DFT results

We ran PBEsol on CaTiO3 perovskite (biaxially strained (001) film, ε = 0%, Pnma structure) (remark: not checked against measurements) and found that its strain energy relative to the stress-free cell is 0.0 meV per formula unit and its mean in-plane stress (positive if tensile) is 0.2 GPa.